Computed values

Within r2SCAN+SOC, Cs2CrClBr5 [#107] (AFM, alternating (110) planes) is found to have a density of states within about 0.4 eV of the Fermi level of 1.149 states/eV per atom, a largest spin moment on one atom of 2.772 μB and a largest orbital moment on one atom, in size of 0.030 μB.

Within PET-OMat-S (machine-learned potential), RuAg3Co2 [P3m1] is found to have an elastic constant C44 of 27.94 GPa, a Poisson's ratio (Hill average) of 0.350, a longitudinal speed of sound in a polycrystal of 4.407 km/s, a transverse speed of sound in a polycrystal of 2.118 km/s and an elastic Debye temperature of 288.7 K.